{"formula": "manganese tantalum nitride (Mn3TaN4)", "sg": "P-43m", "xc": "DFT-r2SCAN", "net moment [μB per atom]": 0.5}
{"formula": "Al3NbO6", "sg": "P1", "xc": "DFT-r2SCAN", "net moment [μB per atom]": 0.0}
{"formula": "ZrTa5C2", "sg": "P-6m2", "xc": "DFT-r2SCAN", "net moment [μB per atom]": 0.0}
{"formula": "B3C2N3", "sg": "R-3c", "xc": "r2SCAN+rVV10", "net moment [μB per atom]": 0.0}
{"formula": "ruthenium iridium tantalum selenide (RuIrTaSe6)", "sg": "Pnma", "xc": "r2SCAN+rVV10", "net moment [μB per atom]": 0.0}
{"formula": "h-magnesium oxide", "sg": "P63/mmc", "xc": "r2SCAN+rVV10", "net moment [μB per atom]": 0.0}
{"formula": "YSe2S", "sg": "Cmcm", "xc": "rev-vdW-DF2", "net moment [μB per atom]": 0.0}
{"formula": "titanium silicide (Ti3Si)", "sg": "Pm-3n", "xc": "DFT-r2SCAN", "remark": "the magnetic order is undecided", "net moment [μB per atom]": 0.0}
{"formula": "Ti-Mn-Rh compound TiMn2Rh", "sg": "P4/nmm", "xc": "DFT-r2SCAN", "net moment [μB per atom]": 0.2}
{"formula": "Y3GdCOCl4", "sg": "P3m1", "xc": "DFT-r2SCAN", "net moment [μB per atom]": 0.0}
{"formula": "strontium iridium oxide (SrIrO4)", "sg": "Pbcn", "xc": "DFT-r2SCAN", "net moment [μB per atom]": 0.0}
{"formula": "chromium silicide (Cr2Si)", "sg": "Pnma", "xc": "r2SCAN+rVV10", "net moment [μB per atom]": 0.0}